Simulation summary

Hg$_{3}$Zn$_{5}$S$_{8}$ [P3m1] by RPBE => calculated bandgap 0.61 eV
SnSi$_{5}$C$_{6}$ [Pm], -1.5% isotropic strain within the (001) plane by PBE0@PBE => calculated bandgap 2.30 eV